Pt2In in I4/mmm, P = 15 GPa by SCAN+rVV10 → atomic volume 15.2 Å3/atom